Within HSE06, H_i point defect near the interface of a-Al2O3 on a-SiO2 (1.5 Å from interface 1 in a-Al2O3, bonded to 1 O for q = +1 and to 2 Al for q = -1) (remark: one site in one model; a metastable level; the H stays a proton, with its electrons on the stack's own atoms; its depth differs with its charge; this method missed its lab check; includes rebonding) is found to have an E − EV of amorphous Al2O3 for the vertical 0 → +1 transition of 3.26 eV, a reorganization energy in the final charge state, q = 0 → +1 of 2.11 eV and a mass-weighted atomic displacement on charge capture or emission, ΔQ (+1/0) of 4.4 amu^½ Å.